Calculations on RhPd [P3m1] with r2SCAN yield an intrinsic resistivity at 300 K of 14.0 μΩ·cm.
Calculations on ZrW2Mo2C5 [P3m1] with r2SCAN yield an intrinsic resistivity at 300 K of 32.0 μΩ·cm.